ordered In0.5Ga0.5AlO3 in Cm, (010) biaxial strain, ε = +3% | PBEsol | hole mass (harmonic mean over directions): 3.849 m_e | energy relative to the unstrained cell: 18.78 meV/atom | mean in-plane stress, positive in tension: 9.352 GPa
Ga2AlP2Sb in Imm2, -1.5% biaxial strain in the (001) plane | PBEsol | hole mass (harmonic mean over directions): 0.189 m_e | energy relative to the unstrained cell: 3.775 meV/atom | mean in-plane stress, positive in tension: -1.799 GPa
KBiHf$_2$O$_6$ in Pmm2 | PBE (remark: doubtful) | hole mass (harmonic mean over directions): 1.701 m_e
ordered Ga$_{0.625}$Al$_{0.375}$N in Cm, biaxially strained by -1.2% in the (001) plane | PBE | hole mass (harmonic mean over directions): 0.592 m_e | energy relative to the unstrained cell: 4.496 meV/atom | mean in-plane stress, positive in tension: -5.262 GPa
Cu$_3$VSe$_2$S$_2$ in Cmm2 | r²SCAN | hole mass (harmonic mean over directions): 0.632 m_e
ordered Sn$_{0.5}$Si$_{0.5}$O$_2$ in I-4 | PBE (remark: doubtful) | hole mass (harmonic mean over directions): 4.465 m_e
CsBaBr$_3$ in Pnma, with the lattice vectors of CsPbBr$_3$ | PBEsol | hole mass (harmonic mean over directions): 2.176 m_e
AlPN$_2$, ultrathin sheet, in-plane strain: -0.8%, biaxial | PBE+D4 (remark: doubtful) | hole mass (harmonic mean over directions): 1.449 m_e
ordered Rb$_{0.6}$Na$_{0.4}$Br in I4/mmm, biaxially strained by +4.5% in the (001) plane | PBE (remark: doubtful) | hole mass (harmonic mean over directions): 1.984 m_e
ordered AlTe0.25Se0.25S0.5 in P3m1, uniaxial strain ε = +1% along [11-20] | LDA (remark: doubtful: the gap is so narrow that the bands may be inverted) | hole mass (harmonic mean over directions): 0.302 m_e
YGa$_3$O$_6$ in R3 | r2SCAN+D3(BJ)-ATM (remark: doubtful) | hole mass (harmonic mean over directions): 2.767 m_e
scheelite-type ZrSiO$_4$, biaxially strained by +2% in the (100) plane | PBEsol | hole mass (harmonic mean over directions): 1.395 m_e | energy relative to the unstrained cell: 8.625 meV/atom | mean in-plane stress, positive in tension: 7.142 GPa
Sc$_2$TaVO$_8$ in I-4, biaxially strained by +1.5% in the (001) plane | PBEsol (remark: doubtful) | hole mass (harmonic mean over directions): 2.064 m_e
Ge4SSe3 in Pm | vdW-DF-C09 | hole mass (harmonic mean over directions): 0.385 m_e
PbZrO$_3$ in Pnma | PBE (remark: doubtful) | hole mass (harmonic mean over directions): 0.795 m_e
delafossite InAgO$_2$ | MS2 (remark: doubtful) | hole mass (harmonic mean over directions): 0.893 m_e
2H delafossite CuGaO$_2$ | PBEsol (remark: doubtful) | hole mass (harmonic mean over directions): 3.354 m_e
WSeTe, ultrathin sheet, uniaxially strained in-plane by +2%, normal to a shortest lattice vector, remaining dimensions unchanged | PBEsol | hole mass (harmonic mean over directions): 0.425 m_e | energy relative to the unstrained cell: 4.147 meV/atom | uniaxial stress, positive in tension: 2.097 N/m
GaB3N3As in Pmm2 | PBE+D3(BJ) (remark: doubtful) | hole mass (harmonic mean over directions): 0.395 m_e
ZrHfSiO$_6$ in P2, under an applied pressure of 1 GPa | optB88-vdW (remark: doubtful) | hole mass (harmonic mean over directions): 2.362 m_e
Ta$_3$VO$_{10}$ in Pm, under an applied pressure of 10 GPa | PBEsol | hole mass (harmonic mean over directions): 2.522 m_e
CdMnTe$_2$ in Cm, biaxially strained by +1.5% in the (001) plane | PBEsol (remark: doubtful) | hole mass (harmonic mean over directions): 0.371 m_e
Pb2HfZrO6 in P4/mmm | r²SCAN (remark: doubtful) | hole mass (harmonic mean over directions): 0.754 m_e
Sc$_2$InGaO$_6$ in R3, [0001] axis strained uniaxially by -1% | PBEsol (remark: doubtful) | hole mass (harmonic mean over directions): 1.412 m_e
Ga$_2$Al$_2$B$_3$As$_7$ in I-4m2 | PBEsol | hole mass (harmonic mean over directions): 0.188 m_e | shear modulus (Hill average): 58.03 GPa | Young's modulus (Hill average): 143.8 GPa | elastic constant C11: 177.1 GPa | elastic constant C12: 29.30 GPa
Pb$_3$ZrTi$_2$O$_9$ in Pmm2, biaxially strained by +1% in the (001) plane | PBE (remark: doubtful) | hole mass (harmonic mean over directions): 0.582 m_e
NaBr in Cmcm | r²SCAN | hole mass (harmonic mean over directions): 1.400 m_e
GaAlN2 in P3m1, +2.4% biaxial strain in the (0001) plane | GLLB-SC | hole mass (harmonic mean over directions): 0.556 m_e
Cs$_4$PbSnSe$_6$ in Cm | LDA (remark: doubtful) | hole mass (harmonic mean over directions): 0.427 m_e
MgBe2Zn3Se6 in P31m | LDA | hole mass (harmonic mean over directions): 0.362 m_e
YScGaN$_3$ in P3m1 | LDA | hole mass (harmonic mean over directions): 0.592 m_e
ordered AlP$_{0.25}$As$_{0.75}$ in Pmm2, biaxially strained by +1% in the (001) plane | PBEsol | hole mass (harmonic mean over directions): 0.270 m_e | energy relative to the unstrained cell: 1.480 meV/atom | mean in-plane stress, positive in tension: 1.083 GPa